First-principles data

Task: estimate the PBEsol on HSE06 geometries result for Cu on Hf's site in monoclinic HfO2 (P21/c) (charge +1, spin 1, about C1 symmetry, nucleus: Hf with 7 O at 2.03 to 2.32 Å, 2.32 Å from the atom with the most spin) (remark: hardly checked against measurements for such a metal; a lower, rearranged state exists; the ground state is unsure; the isotropic part lacks core polarization).
Answer: Hf-177 isotropic HFCC -11.7 MHz and ¹⁷⁷Hf anisotropic hyperfine parameter b (A∥ = a + 2b) 0.29 MHz